trigonal Mg3IrO6 (P-31c, no. 163); DFT (r2SCAN); shear modulus: 58 GPa; tensile modulus: 154 GPa
CaCrO3 (P4/mbm); r2SCAN+U; shear modulus: 116 GPa; tensile modulus: 290 GPa
tetragonal LuMn2GaGe (I4mm, no. 107); DFT (r2SCAN); shear modulus: 49 GPa; tensile modulus: 123 GPa
tetragonal Nd2Fe3CoSi4 (P4/nmm, no. 129); DFT (r2SCAN); shear modulus: 72 GPa; tensile modulus: 180 GPa
Fe5CoPd2N2 (I4/mmm); DFT (r2SCAN); shear modulus: 74 GPa; tensile modulus: 199 GPa
tetragonal NbV2O3 (P4/mmm, no. 123); DFT (r2SCAN); shear modulus: 134 GPa; tensile modulus: 336 GPa
monoclinic AlWO4 (C2/m, no. 12); r2SCAN+U; shear modulus: 153 GPa; tensile modulus: 385 GPa
Zr2FeZn (Fm-3m); DFT (r2SCAN); shear modulus: 44 GPa; tensile modulus: 117 GPa
monoclinic GeSi2O6 (C2/c, no. 15); DFT (r2SCAN); shear modulus: 32 GPa; tensile modulus: 69 GPa
ZrTi3Nb2Mn12 (P-62m); DFT (r2SCAN); shear modulus: 95 GPa; tensile modulus: 212 GPa
GaMoO3 (P63/mmc); r2SCAN+U; shear modulus: 79 GPa; tensile modulus: 210 GPa
K2TiTaS4 (P63/mmc); DFT (r2SCAN); shear modulus: 45 GPa; tensile modulus: 111 GPa
trigonal bismuth trioxide (P3221, no. 154); DFT (r2SCAN); shear modulus: 14 GPa; tensile modulus: 33 GPa; vs expt.: Bi2O3 (β (tetragonal)): Young's modulus 90 GPa (490 nm film on fused quartz, (021) oriented, nanoindentation)
rhombohedral Mg2CrRuO6 (R3, no. 146); r2SCAN+U; shear modulus: 108 GPa; tensile modulus: 275 GPa
Mn2Ni2GeTe (I-42d); DFT (r2SCAN); shear modulus: 52 GPa; tensile modulus: 135 GPa
Ag7Zn7Fe3GaO3F27 (P3); DFT (r2SCAN); shear modulus: 25 GPa; tensile modulus: 70 GPa
orthorhombic ordered Sr0.25Ca0.75MnO3 (Pmc21, no. 26); DFT (r2SCAN); shear modulus: 111 GPa; tensile modulus: 281 GPa
monoclinic CoNi5Si3 (P21/m, no. 11); DFT (r2SCAN); shear modulus: 94 GPa; tensile modulus: 246 GPa
orthorhombic CoPd17Si9 (Amm2, no. 38); DFT (r2SCAN); shear modulus: 55 GPa; tensile modulus: 151 GPa
orthorhombic BiMoO4 (Pna21, no. 33); r2SCAN+U; shear modulus: 51 GPa; tensile modulus: 128 GPa
hexagonal ordered InTe0.5Se0.5 (P-6m2, no. 187); r2SCAN+rVV10; shear modulus: 14 GPa; tensile modulus: 36 GPa
orthorhombic Li12AgTi5Si6O29 (Cmm2, no. 35); DFT (r2SCAN); shear modulus: 60 GPa; tensile modulus: 152 GPa
monoclinic Mo2OF4 (Cc, no. 9); r2SCAN+U; shear modulus: 28 GPa; tensile modulus: 74 GPa
Fe2VAl (Fm-3m); DFT (r2SCAN); shear modulus: 164 GPa; tensile modulus: 401 GPa